r2SCAN run on regular Si-O bond adjacent to the SiO2/Si(001) interface, 0.7 Å into the amorphous SiO2 from interface 1, total charge 0, reaction: Si-O + NH3 → Si-NH2 + H-O (remark: one path at one site in one model; the bonds that change differ from those named; more than one step, with one saddle converged; not checked against measurements) finished: relative energy of the transition state (zero: separated neutral site and NH3 gas molecule) = 1.94 eV